Simulation summary

| Formula | Space group | System | Theory | Remark | Result |
|---|---|---|---|---|---|
| Mo2Si | P-62m | at the lattice parameters of Fe2Si | GGA-PBEsol | - | density of states within about 0.2 eV of the Fermi level 0.479 states/eV per atom |
| Sr2Hg2InGa5 | C2 | - | r2SCAN+SOC | - | density of states within about 0.2 eV of the Fermi level 0.282 states/eV per atom |
| W2CoPtNi2 | P4mm | - | vdW-DF-cx | - | density of states within about 0.2 eV of the Fermi level 1.110 states/eV per atom; spin polarisation near the Fermi level -32.41 %; largest spin moment on one atom 1.141 μB |
| C4Te6 | P21/c | - | rVV10 | - | mean electron mass 0.57 m_e |
| Bi6S2Te7 | C2/m | -1.5% (100) biaxial strain | rev-vdW-DF2 | - | volume 32 Å³/atom |
| Ta8V3CrIr4 | Pm-3m | - | PET-OMat-S (machine-learned potential) | without LO-TO splitting | top optical phonon 271 cm-1 |
| MnIrCoAl | P4/nmm | - | rVV10 | - | lowest optical phonon at the zone centre (negative if imaginary) 96.16 cm⁻¹ |
| Pt2Al | Pnma | +1.2% biaxial strain in the (010) plane | r2SCAN meta-GGA | - | longest distance from Al to its first shell of neighbours 2.929 Å; strain normal to the (010) plane -1.312 % |